DFT results

1. Na$_5$WSbSe$_8$ (space group No. 5), (021) face: r2SCAN surface energy σ 0.17 J/m^2
2. GaAl$_3$N$_4$ (space group No. 8): r²SCAN+rVV10 E$_{form}$ -1.43 eV atom⁻¹
3. Zr4TiC2N3 (space group C2/m): r2SCAN E$_{form}$ -1.56 eV atom⁻¹
4. AgCoSbTe3 (space group P21): r²SCAN+rVV10 bulk modulus 75 GPa